Calculated properties

Compound, System, Method, Remark, Base-10 logarithm of the forward reaction rate constant (s⁻¹) from the adsorbed complex at 300 °C, Base-10 logarithm of the forward reaction rate constant (s⁻¹) from the adsorbed complex at 400 °C
"hydroxylated α-cristobalite SiO2(101) (single silanols, 4.9 OH/nm²)", "reaction Si-O-H* + InMe3 → Si-O-InMe2* + CH4 (next cycle's ligand exchange; following O-H* + SiCl4 → O-SiCl3* + HCl and then O-SiCl3* + H2O → O-SiCl2(OH)* + HCl and then O-SiCl2(OH)* + H2O → O-SiCl(OH)2* + HCl and then O-SiCl(OH)2* + H2O → O-Si(OH)3* + HCl; the grafted Si is bonded to one O of the surface), 1.63 nm² surface cell", transition-state theory on HSE06-D3(BJ)//r²SCAN+rVV10 with a ωB97M-V cluster correction, r2SCAN+rVV10 missed its lab check on barriers, 6.6, 7.5